First-principles data

Crystal; Space group; System; Method; Remark; Result
Cu12InGaSn2; P-6m2; -; HSE06 hybrid DFT; -; calculated band gap 0.00 eV
copper cadmium tin telluride (Cu2CdSnTe4); I-42m; Cd-site Mo, on 1 of 4 sublattice sites; PBEsol+SOC; doubtful: the moment doesn't fit the electron count, so bands are partly filled on this k-mesh; "total magnetization of the cell 1.241 Bohr magnetons; highest spin moment of any atom 0.884 Bohr magnetons; maximum absolute m_orb over all atomic sites 0.028 Bohr magnetons"
yttrium silver sulfide (YAgS2); P-421m; (001) surface, film thickness 8.2 Å; r2SCAN+SOC; -; E_surf 0.60 J/m²
barium bismuth tantalum oxide (Ba2BiTaO6); R-3; Bi-site Sb, on 1 of 4 sublattice sites; HSE06 hybrid DFT; doubtful: it includes the strain energy of another functional's geometry; energy of substitution -0.10 eV
copper niobium oxide (CuNbO3); P-1; (010) surface, film thickness 4.5 Å; HSE06 hybrid DFT; -; conduction band minimum below the vacuum level 4.03 eV
tungsten ruthenium germanide (WRuGe2); Fm-3m; (110) surface, film thickness 4.3 Å; HSEsol+SOC; doubtful; electronic density of states near the Fermi level (within about 0.2 eV) 0.405 states/eV per atom
NbMo4Cr intermetallic; P4/mmm; (101) surface, film thickness 11.8 Å; DFT (PBEsol); -; E_surf 3.32 J/m²
RhCu3Al6; P3m1; Sn substituting for Al (site 1 of 6), 1 in 18; r2SCAN+SOC; -; electronic density of states near the Fermi level (within about 0.4 eV) 0.199 states/eV per atom
Sr2Ba4O5N; C2; near configuration; DFT (PBEsol); -; "lattice parameter along the a axis 10.68 angstrom; lattice parameter b 7.615 angstrom; lattice parameter c 12.74 angstrom; closest separation of the N atom pair 3.483 angstrom"
ordered LaGa0.75Al0.25; Pmm2; -; PET-OMAD-S (machine-learned potential); -; volume per atom 27.1 Å3/atom
HfZrH4S4; C2/m; -; rev-vdW-DF2; -; calculated band gap 1.10 eV
IrF4 (iridium(IV) fluoride); Fdd2; (100) surface, film thickness 9.4 Å; DFT (PBEsol); -; conduction band minimum below the vacuum level 7.04 eV